{"compound": "Al4YN5", "space_group": "#166", "method": "DFT-PBE", "directional harmonic mean hole mass ⟨1/mh*⟩⁻¹ [m_e]": 0.445}
{"compound": "Zr2SrBaO6", "space_group": "#38", "system": "+3% shear strain between [010] and [001]", "method": "DFT-PBEsol", "remark": "doubtful", "directional harmonic mean hole mass ⟨1/mh*⟩⁻¹ [m_e]": 1.488}